an O vacancy with added N near the interface of amorphous HfO2 on amorphous SiO2, 5.5 Å into the amorphous HfO2 from interface 1 by HISS (remark: one site in one model; a lower structure may be missing; not checked against measurements) -> passivation reaction energy (negative if exothermic) exchanging atoms with N2 molecules (Fermi level at mid-gap of amorphous HfO2) 1.54 eV, passivation reaction energy (negative if exothermic) from NH3, releasing 3/2 H2 (Fermi level at mid-gap of amorphous HfO2) 2.77 eV
N at a regular Si–Si bond near the interface of SiO2 on Si0.5Ge0.5(001) held at the Si lattice constant by strain, in the Si0.5Ge0.5, 1.6 Å away from interface 1 by DFT (r2SCAN) (remark: one site in one model; the defect moves or rebonds away from this site; not checked against measurements) -> passivation reaction energy (negative if exothermic) exchanging atoms with N2 molecules (Fermi level at mid-gap of Si0.5Ge0.5) -1.39 eV, passivation reaction energy (negative if exothermic) from NH3, releasing 3/2 H2 (Fermi level at mid-gap of Si0.5Ge0.5) -0.40 eV
defect complex of an oxygen vacancy and an added nitrogen atom near the a-Al2O3/a-InGaZnO4 heterointerface, 2.5 Å into the a-InGaZnO4 from interface 2 by hybrid DFT (HSE06) (remark: one site in one model; a nearby site is lower; a lower state of another sort isn't counted; a lower structure may be missing; the defect moves or rebonds away from this site; an unsure charge correction; not checked against measurements) -> passivation reaction energy (negative if exothermic) exchanging atoms with N2 molecules (Fermi level at mid-gap of amorphous InGaZnO4) -1.00 eV, passivation reaction energy (negative if exothermic) from NH3, releasing 3/2 H2 (Fermi level at mid-gap of amorphous InGaZnO4) 0.11 eV
V_O–N complex near the a-Al2O3/β-Ga2O3(-201) interface, 1.1 Å into β-Ga2O3 from interface 1 by DFT (r2SCAN) (remark: one site in one model; not checked against measurements) -> passivation reaction energy (negative if exothermic) exchanging atoms with N2 molecules (Fermi level at mid-gap of β-Ga2O3) 0.04 eV, passivation reaction energy (negative if exothermic) from NH3, releasing 3/2 H2 (Fermi level at mid-gap of β-Ga2O3) 1.03 eV
vacant O site with nitrogen introduced, located close to where amorphous Al2O3 meets the (001) face of bixbyite In2O3, 2.4 Å away from interface 1, within the bixbyite In2O3 by hybrid DFT (HSE06) (remark: one site in one model; the defect moves or rebonds away from this site; includes a wider rearrangement of the stack; an unsure charge correction; not checked against measurements) -> passivation reaction energy (negative if exothermic) exchanging atoms with N2 molecules (Fermi level at mid-gap of bixbyite In2O3) 1.85 eV, passivation reaction energy (negative if exothermic) from NH3, releasing 3/2 H2 (Fermi level at mid-gap of bixbyite In2O3) 2.96 eV
defect complex of an oxygen vacancy and an added nitrogen atom near the a-SiO2/a-InGaZnO4 heterointerface, 2.2 Å into the a-InGaZnO4 from interface 2 by hybrid DFT (HSE06) (remark: one site in one model; the defect moves or rebonds away from this site; an unsure charge correction; a lower structure may be missing; the passivant doesn't stay bonded at the defect; includes a wider rearrangement of the stack; not checked against measurements) -> passivation reaction energy (negative if exothermic) exchanging atoms with N2 molecules (Fermi level at mid-gap of amorphous InGaZnO4) 0.77 eV, passivation reaction energy (negative if exothermic) from NH3, releasing 3/2 H2 (Fermi level at mid-gap of amorphous InGaZnO4) 1.88 eV